Simulation summary

Task: estimate the rev-vdW-DF2 result for an ordered monolayer of the carboxylic acid C12H24O2 (R-COOH → RCOO* + ½ H2, R = undecyl) on clean Cu(111) single-crystal surface (molecular coverage 5.21 nm⁻², 2 per periodic cell) (remark: this kind of calculation missed its lab check; such tilts were far too large).
Answer: avg. tail tilt vs. surface normal 26 deg

Q: What does rev-vdW-DF2 give for an ordered monolayer of the thiol C11H25NS (R-SH → RS* + H*, R = 11-aminoundecyl, H* on a surface anion) on bare Cu₂O(111) surface (molecular coverage 4.84 nm⁻², 3 per periodic cell) (remark: this kind of calculation missed its lab check; such tilts were far too large; a non-stoichiometric surface may be more stable; the molecules pull a cation off the surface, and may etch it)?
A: The avg. tail tilt vs. surface normal is 33.7 deg.

Task: estimate the rev-vdW-DF2 result for an ordered monolayer of the amine C12H27N (R-NH2 → RNH2*, R = dodecyl) on clean monoclinic WO₃(001) (molecular coverage 3.69 nm⁻², 2 per periodic cell) (remark: this kind of calculation missed its lab check; such tilts were far too large).
Answer: avg. tail tilt vs. surface normal 49.5 deg

Task: estimate the rev-vdW-DF2 result for an ordered monolayer of the phosphonic acid C8H19O3P (R-PO(OH)2 → RPO3H* + H*, R = octyl, H* on a surface anion) on bare rutile TiO2(110) (3.49 molecules per nm², 2 per cell) (remark: this kind of calculation missed its lab check; sensitive to the slab's thickness; such tilts were far too large; protons moved, so the layer isn't quite the equation's product).
Answer: avg. tail tilt vs. surface normal 52.5 deg